Calculated properties

Compound & Symmetry & Functional & Formation energy [eV/atom] \\
\hline
triclinic Zr5S7 & P-1, no. 2 & r²SCAN & -1.84 \\